Compound; Symmetry; Case; Theory; Calculated E_gap [eV]
NbAg4; I4/m; -3% biaxial strain parallel to (001); LAK; 0.00
Ni3ZnC; Pm-3m; -; r²SCAN-L; 0.00
HgGaSe; P-6m2; -; MVS; 0.00
Pb3STe2; P-3m1; -; LDA; 0.34
BeGaAlSe4; I-4; -0.8% biaxial strain parallel to (001); LDA; 1.68
LaHg3Si; Fmm2; -; SOGGA; 0.00
Ti3C2Ga; P63/mmc; -; HSE12; 0.00
Zn5S4Te; R3m; -; HISS+SOC; 1.22